Relaxed structures from a DFT study of interstitial Be at the Ga core of the 30° Shockley partial in GaSb (F-43m)

They can include metastable forms and reference structures, such as a clean host or a free molecule. Learned potentials proposed many of the starting structures, and made any amorphous part.

The defect in the dipole's cell (BeGa288Sb288), relaxed in r2SCAN:
577
Lattice="23.1983 -21.2788 1.0439 21.9976 21.2788 -0.9209 0 0 17.3492" pbc="T T T"
Sb 13.511 10.184 -0.378
Ga 31.075 11.067 -0.311
Sb 18.606 6.634 -0.193
Sb 26.129 6.624 -0.163
Ga 21.115 7.51 -0.16
Ga 28.621 7.51 -0.222
Sb 21.087 10.165 -0.172
Sb 28.591 10.16 -0.224
Ga 16.039 11.048 -0.242
Ga 23.592 11.045 -0.168
Sb 16.07 13.712 -0.211
Ga 26.093 14.588 -0.162
Sb 23.708 3.082 -0.078
Ga 18.673 3.981 -0.123
Ga 26.199 3.973 -0.109
Sb 23.595 13.701 -0.13
Ga 18.592 14.587 -0.139
Sb 18.663 17.247 -0.053
Sb 26.123 17.243 -0.084
Ga 21.183 18.149 -0.025
Ga 16.464 0.448 0.061
Ga 23.832 0.43 0.051
Sb 14.02 -0.483 0.153
Ga 14.039 -3.144 0.306
Ga 29.066 -3.101 0.25
Sb 34.262 -3.506 0.369
Ga 11.611 -6.826 0.503
Sb 11.63 -4.213 0.511
Sb 9.08 -7.581 0.643
Ga 34.208 -6.357 0.598
Ga 6.61 -3.131 0.774
Ga 36.899 -3.116 0.945
Be 34.609 -1.013 0.932
Sb 6.648 -0.454 0.934
Ga 4.212 0.479 1.046
Sb 44.588 -0.463 1.186
Ga 42.114 0.448 1.249
Sb 36.973 -0.418 1.349
Sb 4.564 3.119 1.301
Ga 7.12 3.989 1.374
Sb 7.179 6.648 1.477
Ga 37.321 4.061 1.62
Sb 37.354 6.699 1.656
Ga 9.716 7.502 1.696
Sb 12.36 3.045 1.835
Sb 34.835 3.216 1.823
Ga 32.362 7.566 1.799
Sb 32.343 10.204 1.828
Ga 12.263 11.092 1.776
Sb 14.81 6.634 1.869
Sb 29.885 6.645 1.939
Sb 17.312 10.172 1.94
Sb 10.367 -0.673 2.006
Ga 14.867 3.976 1.953
Ga 29.935 3.994 2.003
Sb 22.374 6.623 2.017
Ga 17.328 7.513 1.961
Ga 24.874 7.504 2.007
Sb 24.843 10.158 1.996
Ga 19.827 11.049 1.994
Ga 27.339 11.04 1.953
Sb 19.843 13.708 2.033
Sb 27.333 13.69 1.986
Ga 22.353 14.593 2.05
Sb 32.481 -0.437 2.078
Sb 19.943 3.089 2.069
Sb 27.459 3.089 2.064
Ga 22.444 3.97 2.078
Sb 22.407 17.25 2.136
Ga 24.911 18.15 2.113
Sb 25.133 -0.458 2.212
Ga 20.099 0.441 2.242
Ga 27.621 0.437 2.164
Ga 22.766 -17.268 2.347
Sb 17.612 -0.452 2.291
Ga 12.736 0.439 2.265
Sb 20.26 -18.167 2.38
Sb 22.831 -14.614 2.428
Ga 25.343 -13.731 2.438
Ga 22.833 -6.644 2.438
Sb 22.773 -3.989 2.369
Ga 17.756 -3.104 2.396
Ga 25.276 -3.11 2.371
Ga 17.851 -13.707 2.493
Sb 17.854 -11.058 2.52
Sb 25.367 -11.074 2.47
Ga 20.353 -10.177 2.472
Ga 27.881 -10.199 2.516
Sb 20.331 -7.525 2.456
Sb 27.876 -7.54 2.487
Ga 15.316 -6.661 2.536
Ga 30.398 -6.681 2.55
Sb 15.275 -4.008 2.483
Sb 30.341 -4.015 2.462
Ga 10.339 -3.262 2.616
Ga 32.847 -3.089 2.577
Sb 32.946 -11.098 2.684
Ga 12.85 -10.218 2.662
Sb 12.836 -7.577 2.695
Sb 35.487 -7.517 2.733
Ga 7.826 -6.713 2.828
Ga 34.798 0.759 2.829
Sb 7.844 -4.071 2.888
Ga 38.011 -6.706 3.013
Ga 8.107 0.452 2.994
Sb 38.107 -4.041 3.126
Ga 40.634 -3.136 3.179
Sb 3.048 -0.461 3.22
Ga 0.576 0.454 3.285
Sb 40.842 -0.47 3.385
Sb 8.431 3.066 3.526
Ga 38.381 0.449 3.554
Sb 38.537 3.122 3.747
Ga 36.116 7.565 3.848
Ga 10.997 3.882 3.929
Sb 10.997 6.571 3.896
Ga 33.632 4.179 3.987
Sb 33.595 6.785 3.981
Ga 13.52 7.488 4.021
Sb 13.526 10.161 3.965
Ga 31.093 11.056 4.022
Sb 18.599 6.626 4.146
Ga 28.631 7.523 4.114
Sb 28.597 10.172 4.111
Ga 16.045 11.043 4.106
Sb 16.076 13.708 4.145
Sb 16.151 3.088 4.166
Sb 31.207 3.129 4.162
Ga 18.666 3.971 4.218
Ga 26.202 3.972 4.229
Sb 26.14 6.625 4.171
Ga 21.11 7.507 4.178
Sb 21.088 10.163 4.163
Ga 23.594 11.048 4.169
Sb 23.606 13.706 4.205
Ga 18.592 14.593 4.208
Ga 26.108 14.595 4.173
Sb 26.159 17.253 4.25
Sb 23.713 3.085 4.256
Sb 18.658 17.254 4.307
Ga 21.173 18.149 4.323
Sb 21.395 -0.453 4.396
Sb 28.846 -0.456 4.367
Ga 16.295 0.444 4.429
Ga 23.88 0.434 4.371
Ga 31.317 0.464 4.353
Sb 23.998 -18.163 4.508
Ga 26.52 -17.264 4.523
Ga 21.512 -3.105 4.527
Sb 13.793 -0.477 4.546
Ga 19.033 -17.263 4.571
Sb 19.085 -14.608 4.645
Sb 26.595 -14.608 4.611
Ga 21.586 -13.722 4.606
Sb 21.601 -11.065 4.638
Ga 24.109 -10.184 4.635
Sb 24.094 -7.527 4.616
Ga 26.607 -6.653 4.64
Ga 19.079 -6.645 4.626
Sb 19.021 -3.993 4.561
Sb 26.552 -3.995 4.562
Ga 14.012 -3.125 4.646
Ga 29.063 -3.107 4.598
Ga 29.12 -13.729 4.68
Sb 29.158 -11.066 4.7
Ga 16.608 -10.179 4.701
Sb 16.585 -7.532 4.69
Sb 14.122 -11.082 4.796
Ga 31.686 -10.187 4.826
Sb 31.704 -7.511 4.763
Ga 11.548 -6.65 4.848
Sb 34.258 -3.928 4.786
Ga 34.243 -6.618 4.878
Sb 11.525 -3.981 4.862
Sb 9.074 -7.575 4.979
Ga 6.67 -3.144 5.104
Sb 6.915 -0.479 5.211
Ga 36.815 -3.108 5.261
Ga 4.415 0.452 5.337
Ga 34.886 0.699 5.332
Sb 44.497 -0.459 5.546
Ga 42.013 0.447 5.619
Sb 4.595 3.109 5.629
Sb 37.175 -0.481 5.717
Ga 7.138 3.978 5.692
Sb 7.193 6.641 5.802
Ga 37.344 4.078 5.937
Sb 37.364 6.712 5.999
Ga 9.726 7.495 6.025
Sb 34.87 3.229 6.096
Ga 12.265 11.08 6.104
Sb 12.325 3.022 6.19
Sb 14.806 6.605 6.217
Ga 32.352 7.579 6.184
Sb 32.339 10.214 6.186
Ga 14.851 3.943 6.306
Ga 29.93 3.997 6.316
Sb 29.877 6.649 6.279
Ga 17.324 7.497 6.303
Ga 24.877 7.502 6.339
Sb 17.316 10.157 6.28
Sb 24.842 10.155 6.332
Ga 19.83 11.043 6.331
Ga 27.338 11.036 6.292
Sb 27.327 13.685 6.33
Sb 19.949 3.089 6.404
Sb 27.456 3.085 6.403
Ga 22.448 3.97 6.414
Sb 22.377 6.623 6.352
Sb 19.852 13.702 6.367
Ga 22.36 14.593 6.383
Ga 24.924 18.158 6.438
Sb 32.731 -0.41 6.452
Ga 20.124 0.44 6.538
Ga 27.593 0.43 6.531
Sb 22.421 17.251 6.466
Sb 17.644 -0.457 6.561
Sb 25.11 -0.46 6.567
Sb 20.246 -18.168 6.725
Ga 22.756 -17.266 6.689
Sb 22.77 -3.99 6.71
Ga 17.758 -3.109 6.718
Ga 25.273 -3.112 6.71
Sb 22.827 -14.61 6.768
Ga 17.859 -13.7 6.83
Ga 25.339 -13.719 6.779
Sb 25.371 -11.062 6.808
Ga 20.355 -10.174 6.813
Sb 20.33 -7.522 6.799
Sb 27.889 -7.523 6.826
Ga 22.832 -6.644 6.779
Sb 15.277 -4.012 6.802
Sb 30.375 -3.97 6.805
Ga 12.571 0.42 6.768
Sb 17.857 -11.052 6.862
Ga 27.89 -10.184 6.857
Ga 15.322 -6.664 6.861
Ga 30.411 -6.638 6.902
Ga 32.896 -3.056 6.862
Sb 32.947 -11.105 7.023
Ga 12.85 -10.222 6.963
Sb 12.84 -7.582 6.959
Sb 35.482 -7.521 7.1
Ga 10.309 -3.259 7.141
Ga 7.82 -6.725 7.172
Ga 38.007 -6.663 7.345
Sb 7.821 -4.086 7.26
Sb 38.054 -3.996 7.453
Ga 40.596 -3.12 7.523
Sb 3.099 -0.451 7.477
Ga 7.938 0.478 7.499
Ga 0.621 0.457 7.557
Sb 10.291 -0.668 7.754
Sb 40.773 -0.456 7.795
Sb 8.395 3.088 7.884
Ga 38.293 0.483 7.96
Sb 38.514 3.142 8.092
Sb 10.987 6.577 8.238
Ga 36.106 7.575 8.188
Ga 10.98 3.892 8.275
Ga 33.628 4.03 8.315
Sb 33.621 6.681 8.311
Sb 13.522 10.168 8.299
Ga 13.514 7.492 8.352
Sb 28.59 10.162 8.45
Ga 16.046 11.045 8.434
Ga 31.074 11.068 8.363
Sb 16.177 3.079 8.505
Sb 31.171 3.123 8.487
Sb 18.61 6.63 8.484
Sb 26.129 6.622 8.51
Ga 21.118 7.509 8.515
Ga 28.619 7.513 8.455
Sb 21.09 10.164 8.503
Ga 23.595 11.045 8.507
Sb 16.076 13.71 8.467
Sb 23.598 13.701 8.545
Ga 18.598 14.59 8.536
Ga 26.095 14.59 8.512
Ga 31.387 0.478 8.584
Sb 23.708 3.082 8.595
Ga 18.676 3.978 8.553
Ga 26.199 3.969 8.567
Sb 18.665 17.249 8.623
Sb 26.127 17.245 8.59
Sb 21.345 -0.453 8.743
Sb 28.903 -0.452 8.687
Ga 16.465 0.444 8.738
Ga 23.836 0.429 8.718
Ga 21.185 18.152 8.65
Sb 24.009 -18.162 8.837
Ga 26.532 -17.265 8.848
Sb 14.021 -0.484 8.828
Ga 19.021 -17.266 8.916
Sb 26.601 -14.609 8.939
Ga 21.583 -13.723 8.947
Sb 19.004 -3.989 8.9
Sb 26.555 -3.991 8.897
Ga 21.497 -3.104 8.864
Ga 29.066 -3.103 8.935
Sb 19.081 -14.609 8.986
Ga 29.129 -13.739 9.009
Sb 21.604 -11.066 8.976
Sb 29.16 -11.071 9.037
Ga 16.594 -10.182 9.039
Ga 24.111 -10.182 8.975
Sb 16.568 -7.531 9.031
Sb 24.098 -7.526 8.953
Ga 19.063 -6.642 8.965
Ga 26.611 -6.648 8.979
Ga 14.039 -3.145 8.981
Sb 14.095 -11.058 9.136
Sb 31.693 -7.509 9.108
Sb 34.233 -3.889 9.11
Ga 31.685 -10.188 9.163
Ga 11.611 -6.826 9.177
Ga 34.215 -6.579 9.221
Sb 11.63 -4.214 9.185
Sb 9.08 -7.58 9.316
Ga 6.614 -3.131 9.448
Ga 36.777 -3.046 9.612
Sb 6.649 -0.454 9.607
Ga 4.212 0.48 9.717
Sb 44.598 -0.46 9.855
Ga 42.124 0.446 9.921
Sb 4.567 3.12 9.977
Ga 7.124 3.987 10.047
Sb 36.932 -0.398 10.083
Sb 7.181 6.648 10.153
Ga 37.315 4.059 10.3
Sb 37.354 6.697 10.334
Ga 9.719 7.498 10.368
Ga 12.261 11.089 10.438
Sb 12.364 3.042 10.508
Sb 34.828 3.228 10.503
Sb 14.814 6.63 10.546
Ga 32.354 7.575 10.478
Sb 32.34 10.211 10.505
Ga 14.871 3.971 10.629
Sb 29.882 6.643 10.611
Ga 17.332 7.51 10.635
Sb 17.315 10.168 10.615
Ga 27.339 11.044 10.626
Sb 10.367 -0.674 10.68
Sb 19.945 3.087 10.745
Sb 27.459 3.087 10.739
Ga 29.937 3.989 10.677
Sb 22.376 6.622 10.692
Ga 24.875 7.504 10.681
Sb 24.844 10.157 10.671
Ga 19.829 11.048 10.668
Sb 19.845 13.706 10.707
Sb 27.333 13.692 10.661
Ga 22.355 14.592 10.724
Sb 32.514 -0.433 10.821
Ga 27.616 0.433 10.84
Ga 22.445 3.969 10.753
Sb 22.412 17.25 10.807
Ga 24.916 18.151 10.786
Sb 25.127 -0.458 10.883
Ga 12.737 0.436 10.941
Ga 20.101 0.439 10.914
Ga 22.768 -17.266 11.022
Sb 22.766 -3.99 11.041
Ga 25.267 -3.11 11.041
Sb 17.615 -0.454 10.965
Sb 20.264 -18.167 11.056
Sb 22.834 -14.611 11.103
Ga 25.346 -13.727 11.114
Sb 25.37 -11.069 11.145
Ga 20.352 -10.177 11.146
Sb 20.328 -7.525 11.129
Ga 22.83 -6.644 11.112
Sb 30.352 -3.986 11.146
Ga 17.757 -3.106 11.071
Ga 17.849 -13.706 11.169
Sb 17.853 -11.058 11.195
Ga 27.887 -10.19 11.194
Sb 27.878 -7.531 11.166
Ga 15.316 -6.66 11.211
Sb 15.275 -4.008 11.158
Ga 32.861 -3.056 11.194
Ga 12.849 -10.215 11.339
Ga 30.396 -6.647 11.251
Ga 10.34 -3.263 11.292
Ga 34.806 0.712 11.32
Sb 32.943 -11.101 11.364
Sb 12.836 -7.575 11.37
Sb 35.477 -7.51 11.429
Ga 7.828 -6.713 11.504
Sb 7.845 -4.071 11.564
Ga 38.01 -6.666 11.666
Ga 8.108 0.453 11.668
Sb 38.068 -4.002 11.752
Ga 40.617 -3.133 11.843
Sb 3.053 -0.46 11.893
Ga 0.581 0.455 11.958
Sb 40.887 -0.476 12.071
Ga 38.422 0.391 12.174
Sb 8.433 3.067 12.203
Sb 38.538 3.083 12.408
Ga 36.11 7.564 12.521
Ga 11.001 3.884 12.6
Sb 10.996 6.574 12.572
Sb 13.512 10.184 12.644
Ga 33.618 4.178 12.661
Sb 33.589 6.784 12.655
Ga 13.516 7.503 12.687
Ga 31.093 11.058 12.7
Sb 16.154 3.087 12.842
Sb 31.2 3.104 12.824
Sb 18.6 6.626 12.821
Sb 26.139 6.626 12.846
Ga 28.628 7.529 12.782
Sb 21.088 10.163 12.839
Sb 28.596 10.176 12.784
Ga 23.594 11.047 12.843
Ga 16.039 11.05 12.77
Sb 16.063 13.715 12.804
Ga 26.109 14.595 12.849
Sb 23.712 3.085 12.931
Ga 18.668 3.97 12.893
Ga 26.2 3.971 12.902
Ga 21.111 7.506 12.853
Sb 23.606 13.705 12.88
Ga 18.586 14.587 12.879
Sb 26.16 17.254 12.925
Ga 23.874 0.435 13.043
Ga 31.275 0.428 13
Sb 18.657 17.246 12.962
Ga 21.171 18.146 12.989
Sb 21.392 -0.454 13.07
Sb 28.808 -0.456 13.058
Ga 16.298 0.443 13.104
Sb 24 -18.162 13.183
Ga 19.02 -17.271 13.242
Ga 26.523 -17.262 13.199
Sb 19.02 -3.995 13.237
Sb 26.532 -3.999 13.233
Ga 21.51 -3.106 13.203
Sb 13.796 -0.478 13.222
Sb 19.083 -14.614 13.317
Sb 26.596 -14.606 13.287
Ga 21.583 -13.725 13.279
Sb 21.598 -11.069 13.311
Ga 24.105 -10.186 13.309
Sb 24.086 -7.531 13.289
Ga 26.596 -6.654 13.318
Ga 19.078 -6.646 13.301
Ga 14.013 -3.126 13.322
Ga 29.034 -3.105 13.267
Ga 29.121 -13.726 13.355
Sb 29.158 -11.063 13.378
Ga 16.606 -10.18 13.375
Sb 16.584 -7.533 13.365
Sb 31.699 -7.504 13.448
Sb 34.243 -3.895 13.421
Sb 14.12 -11.083 13.471
Ga 31.685 -10.181 13.507
Ga 11.549 -6.649 13.525
Sb 11.526 -3.98 13.538
Ga 34.23 -6.586 13.571
Sb 9.075 -7.574 13.656
Ga 6.671 -3.143 13.78
Ga 34.895 0.712 13.83
Ga 36.807 -3.094 13.92
Sb 6.915 -0.477 13.887
Ga 4.415 0.453 14.013
Sb 44.513 -0.464 14.223
Sb 37.165 -0.472 14.346
Ga 42.039 0.448 14.298
Sb 4.595 3.11 14.306
Ga 7.138 3.981 14.367
Sb 7.192 6.645 14.48
Ga 37.343 4.068 14.587
Sb 34.875 3.202 14.744
Sb 37.365 6.703 14.665
Ga 9.725 7.504 14.7
Ga 12.249 11.129 14.781
Sb 12.322 3.025 14.865
Sb 14.799 6.617 14.886
Sb 29.874 6.657 14.946
Ga 32.354 7.575 14.86
Sb 17.308 10.164 14.95
Sb 32.341 10.212 14.864
Ga 14.848 3.951 14.974
Ga 29.924 4.009 14.96
Sb 22.377 6.623 15.027
Ga 17.32 7.503 14.973
Ga 24.877 7.503 15.013
Sb 24.842 10.156 15.007
Ga 19.825 11.042 15.004
Ga 27.338 11.035 14.967
Sb 19.847 13.701 15.04
Sb 27.327 13.684 15.006
Sb 32.756 -0.358 15.093
Sb 19.949 3.089 15.08
Sb 27.452 3.09 15.077
Ga 22.448 3.97 15.089
Ga 22.356 14.591 15.056
Sb 22.415 17.249 15.138
Ga 24.921 18.157 15.112
Sb 17.646 -0.457 15.236
Sb 25.089 -0.462 15.245
Ga 20.126 0.44 15.214
Ga 27.56 0.435 15.206
Sb 20.248 -18.166 15.394
Ga 22.756 -17.266 15.363
Sb 22.826 -14.611 15.441
Sb 22.766 -3.993 15.386
Ga 17.759 -3.109 15.395
Ga 25.266 -3.112 15.387
Ga 32.836 -2.994 15.444
Ga 12.571 0.422 15.441
Ga 17.857 -13.703 15.499
Ga 25.336 -13.72 15.453
Sb 17.856 -11.055 15.535
Sb 25.367 -11.064 15.481
Ga 20.354 -10.177 15.487
Ga 27.883 -10.185 15.534
Sb 20.327 -7.525 15.473
Sb 27.881 -7.524 15.5
Ga 15.323 -6.664 15.536
Ga 22.828 -6.646 15.454
Sb 15.279 -4.012 15.478
Sb 30.349 -3.978 15.461
Ga 12.85 -10.221 15.638
Sb 12.84 -7.582 15.634
Ga 30.401 -6.648 15.594
Sb 32.944 -11.095 15.704
Sb 35.439 -7.469 15.819
Ga 7.82 -6.724 15.848
Ga 10.309 -3.257 15.817
Sb 7.82 -4.085 15.937
Ga 37.987 -6.683 16.01
Sb 38.084 -4.017 16.082
Ga 40.613 -3.127 16.182
Sb 3.101 -0.452 16.156
Ga 0.622 0.452 16.239
Ga 7.938 0.48 16.175
Sb 10.291 -0.666 16.429
Sb 40.783 -0.46 16.463
Ga 38.31 0.497 16.544
Sb 8.394 3.091 16.561
Sb 38.513 3.149 16.754
Sb 10.985 6.583 16.913
Ga 36.109 7.57 16.853
Ga 10.978 3.897 16.95
Ga 33.635 4.003 16.962
Sb 33.628 6.662 16.983
Ga 13.509 7.507 17.023
Sb 31.155 3.158 17.145
Ga 31.35 0.524 17.179
Sb 16.171 3.085 17.176
Sb 21.343 -0.453 17.423
Sb 28.885 -0.449 17.35
Sb 24.004 -18.167 17.51
Ga 26.525 -17.27 17.523
Ga 21.499 -3.105 17.542
Ga 19.024 -17.265 17.585
Sb 26.595 -14.616 17.613
Ga 21.583 -13.724 17.62
Sb 21.603 -11.067 17.65
Ga 24.11 -10.184 17.649
Sb 24.096 -7.527 17.627
Ga 19.064 -6.644 17.64
Sb 19.005 -3.99 17.577
Sb 26.555 -3.991 17.573
Sb 19.08 -14.609 17.657
Ga 29.119 -13.741 17.685
Sb 29.154 -11.078 17.709
Ga 16.595 -10.184 17.713
Sb 16.569 -7.533 17.706
Ga 26.607 -6.649 17.654
Sb 14.096 -11.062 17.808
Ga 31.674 -10.173 17.841
Sb 31.727 -7.498 17.769
